Simulation summary

| crystal | case | theory | remark | result |
|---|---|---|---|---|
| amorphous InGaZnO4 (cooled at 3 K/ps) | In atom (bonded to 6 O; 3.39 Å from the defect) at an O vacancy holding two H (charge +2; as one H on metal and a hydroxyl; the missing O was bonded to 1 In, 1 Ga and 2 Zn; nearest metals Ga at 1.9 Å, Zn at 2.1 Å, Zn at 2.5 Å, In at 2.6 Å and Ga at 3.5 Å) | LAK on r2SCAN geometries | such values missed their lab check, which had only other elements; a learned potential made the glass; includes a lasting rearrangement of the glass | quadrupole coupling C_Q of ¹¹⁵In 243 MHz |
| α-cristobalite SiO2(101) surface with 4.9 single silanols/nm² | etch step (*CH2)(*O)2SiF + HF(g) + H2O(g) → (*CH2)(*O)SiF2 + *OH + H2O(g) (HF breaking the Si-O back bond, with H2O as the proton's relay; CH2 in place of one of the site's O neighbours), 1.63 nm² surface cell | HSE06-D3(BJ)//r2SCAN+rVV10 | - | calculated gap of the thin slab with its surface states (before the step) 7.75 eV; highest occupied level of the slab (before the step, relative to vacuum) -9.10 eV; lowest unoccupied level of the slab (before the step, relative to vacuum) -1.35 eV; calculated gap of the thin slab with its surface states (at the transition state) 7.14 eV; calculated gap of the thin slab with its surface states (after the step, with any gaseous product gone) 7.50 eV; highest occupied level of the slab (after the step, with any gaseous product gone, relative to vacuum) -8.91 eV |